{"formula": "H₄O₃Sr", "sg": "Pmc2₁", "case": "(100) plane strained biaxially by +0.8%", "xc": "PBE+D3(BJ)", "distance from H to its farthest first-shell neighbor [angstrom]": 1.016, "strain perpendicular to the (100) plane [%]": -0.480}
{"formula": "γ-HMnO2", "sg": "P21/c", "case": "at 4 GPa", "xc": "r²SCAN", "distance from H to its farthest first-shell neighbor [angstrom]": 1.023, "ΔV/V [%]": -3.179}
{"formula": "CsHSO4", "sg": "P21/c", "case": "-2.4% uniaxial strain along [100]", "xc": "GGA-PBEsol", "distance from H to its farthest first-shell neighbor [angstrom]": 1.077, "⟨ε⊥⟩ [%]": 0.551}
{"formula": "TaVH", "sg": "Cm", "case": "+0.5% biaxial strain in the (001) plane", "xc": "GGA-PBEsol", "distance from H to its farthest first-shell neighbor [angstrom]": 1.950, "strain perpendicular to the (001) plane [%]": -0.800}
{"formula": "CaMg₃H₈ (calcium magnesium hydride)", "sg": "Immm", "case": "1.5 GPa", "xc": "GGA-PBEsol", "distance from H to its farthest first-shell neighbor [angstrom]": 2.347, "ΔV/V [%]": -3.099}